Simulation summary

formula, space group, case, method, remark, result
titanium nitride (TiN), Fm3̄m, "ordered alloy formed by replacing 1 out of every 8 N atoms with B, neutral Ti8N7B cell of symmetry Fm-3m, in tension along [100], other stresses relaxed", r²SCAN, -, lateral strain normal to both the tensile axis and [010] at 15% elongation -2.2 %; lateral strain normal to both the tensile axis and [010] at 17.5% elongation -2.5 %; lateral strain normal to both the tensile axis and [010] at 20% elongation -2.8 %
ruthenium silicide (RuSi), Pm3̄m, "in tension along [221], other stresses relaxed", r²SCAN, past the first instability in r2SCAN, lateral strain normal to both the tensile axis and [11̄0] at 7.5% elongation -1.6 %; lateral strain normal to both the tensile axis and [11̄0] at 10% elongation -2.1 %; lateral strain normal to both the tensile axis and [11̄0] at 12.5% elongation -2.6 %; lateral strain normal to both the tensile axis and [11̄0] at 15% elongation -3.3 %; lateral strain normal to both the tensile axis and [11̄0] at 17.5% elongation -3.8 %; lateral strain normal to both the tensile axis and [11̄0] at 20% elongation -4.4 %